Crystal  Symmetry  Functional  Remark  Formation energy [eV/atom]
Sr₂AlPbBi₄  #51  HSE  doubtful: it includes the strain energy of another functional's geometry  -0.38
PdNi₃GeSi  #156  vdW-DF-cx  doubtful: it includes the strain energy of another functional's geometry  -0.44